First-principles data

At the r²SCAN level, TaCo₂B₃ [Pnma] shows a ΔHf of -0.5 eV/atom.
According to r²SCAN, Y₈Sc₂₄N₃₂Br [P1] (NM calculation) has a calculated band gap of 0.0 eV.